an NbOI2-type monolayer of HfOBr2, lowest form kept from a search in a 2×1 cell, on the polar form's lattice, space group Pmm2
functional: r²SCAN+rVV10
remark: not checked against measurements; it has no polar well; only roughly relaxed, and may have returned to the polar or another known form
energy relative to the polar phase: -7 meV per 8-atom cell
absolute electrostatic potential step across it: 0.00 V
distance between the top and bottom atomic planes: 3.79 angstrom

monolayer TaOCl2 in the NbOI2 structure, paraelectric phase, fully relaxed
functional: r2SCAN meta-GGA
remark: not checked against measurements; it has no polar well
energy relative to the polar phase: 0.0 meV per 8-atom cell